cyclo-CH<sub>2</sub>CHCHCHCHCH adsorbed on Ni(111)
functional: rev-vdW-DF2
shortest C–Ni bond length between adsorbate and surface: 1.98 angstrom
longest C-C bond length in the adsorbate: 1.51 angstrom

C adsorbed on the Al/Ni-terminated (110) surface of NiAl with 10.7 preadsorbed O atoms per nm², cell cross-section 0.94 nm^2
functional: rev-vdW-DF2
remark: the surface itself rearranges
shortest C–Ni bond length between adsorbate and surface: 1.82 angstrom
shortest C–Al bond length between adsorbate and surface: 1.99 angstrom